intermetallic CuAl<sub>2</sub> [I4/mcm, No. 140], substrate-free layer, 4.8 nm thick, parallel to the (110) plane, atomic layers: 45, termination: Al on both faces, as-cut spacing to next Al layer: 1.35 Å, temperature: 300 K, transport direction: [001], projection: atomic spheres
functional: r2SCAN meta-GGA
fraction of the ballistic conductance carried by layer 31 from the top (Cu): 5.0 %
fraction of the ballistic conductance carried by layer 32 from the top (Al): 1.0 %
fraction of the ballistic conductance carried by layer 33 from the top (Al): 2.0 %
fraction of the ballistic conductance carried by layer 34 from the top (Al): 1.0 %
fraction of the ballistic conductance carried by layer 35 from the top (Cu): 5.0 %
fraction of the ballistic conductance carried by layer 36 from the top (Al): 1.0 %

tantalum nitride (Ta<sub>2</sub>N) [P-3m1, No. 164], substrate-free layer, 3.92 nm thick, parallel to the (0001) plane, 24-atomic-layer slab, Ta-terminated on both sides, unrelaxed spacing of 1.26 Å to the subsurface N layer, T = 300 K, transport along [11-20], projected onto atomic spheres
functional: r2SCAN meta-GGA
fraction of the ballistic conductance carried by layer 1 from the top (Ta): 5.0 %
fraction of the ballistic conductance carried by layer 2 from the top (N): 0.9 %
fraction of the ballistic conductance carried by layer 3 from the top (Ta): 5.1 %
fraction of the ballistic conductance carried by layer 4 from the top (Ta): 4.9 %
fraction of the ballistic conductance carried by layer 5 from the top (N): 1.0 %
fraction of the ballistic conductance carried by layer 6 from the top (Ta): 6.7 %

vanadium silicide (VSi<sub>2</sub>) [P6<sub>2</sub>22, No. 180], substrate-free layer, 1.07 nm thick, parallel to the (10-11) plane, atomic layers: 23, termination: Si on both faces, as-cut spacing to next Si layer: 0.60 Å, temperature: 300 K, transport direction: [1-210], projection: atomic spheres
functional: r2SCAN meta-GGA
remark: magnetic here, unlike the bulk, perhaps spuriously; functionals differ widely on its moments
proportion of the total ballistic conductance G<sub>bal</sub> on the V and Si atoms of plane 13 from the top: 9.3 %
fraction of the ballistic conductance carried by layer 14 from the top (Si): 0.4 %
fraction of the ballistic conductance carried by layer 15 from the top (Si): 0.5 %
fraction of the ballistic conductance carried by layer 16 from the top (Si): 0.6 %
fraction of the ballistic conductance carried by layer 17 from the top (Si): 0.5 %
proportion of the total ballistic conductance G<sub>bal</sub> on the V and Si atoms of plane 18 from the top: 12.4 %

tantalum silicide (TaSi<sub>2</sub>) [P6<sub>2</sub>22, No. 180], substrate-free layer, 2.4 nm thick, parallel to the (0001) plane, 11 atomic layers thick, [11-20] transport at 300 K, states projected onto atom-centered spheres
functional: r2SCAN meta-GGA
proportion of the total ballistic conductance G<sub>bal</sub> on the Ta and Si atoms of plane 7 from the top: 4.7 %
proportion of the total ballistic conductance G<sub>bal</sub> on the Ta and Si atoms of plane 8 from the top: 6.6 %
proportion of the total ballistic conductance G<sub>bal</sub> on the Ta and Si atoms of plane 9 from the top: 6.3 %
proportion of the total ballistic conductance G<sub>bal</sub> on the Ta and Si atoms of plane 10 from the top: 7.5 %
proportion of the total ballistic conductance G<sub>bal</sub> on the Ta and Si atoms of plane 11 from the top: 19.1 %

PdSi [Pnma], free-standing 1.23 nm thick (001) film, 16 atomic layers, both faces Si-terminated and cut 0.73 Å above the next Pd layer, 300 K, current along [010], by projection on atomic spheres
functional: r2SCAN meta-GGA
fraction of the ballistic conductance carried by layer 7 from the top (Pd): 7.5 %
fraction of the ballistic conductance carried by layer 8 from the top (Si): 2.9 %